Formula & Case & Functional & Fraction of electron scattering due to polar phonons in the pure crystal at room temperature [%] & Polar optical phonon scattering rate of electrons in the pure crystal at room temperature [per ps] & n-type electrical conductivity from AMSET at a carrier density of 10¹⁹ cm⁻³ and T = 300 K [S/cm] & n-type Seebeck coefficient S (10¹⁹ cm⁻³, 300 K, AMSET) [μV/K] \\
\hline
cubic Hf$_3$N$_4$ & temperature: 300, bands: hse06, carriers: electrons, doping: 19 & AMSET (r2SCAN's bands fitted to HSE06's, with spin-orbit coupling) & 95 & 13.5 & 469 & -188 \\